{"formula": "LaAl2Ge2", "sg": "P-3m1", "xc": "r²SCAN", "⟨γ⟩_Wulff [J/m²]": 0.78, "Wulff area fraction of the main facet family [%]": 44, "equilibrium morphology flatness": 1.036, "elongation of the Wulff shape": 1, "sphericity of the Wulff shape": 0.92, "E_form (5 nm NP) [eV per atom]": -0.407}
{"formula": "CdAsP", "sg": "I212121", "xc": "r2SCAN+rVV10", "average volume per atom [A^3/atom]": 23.4}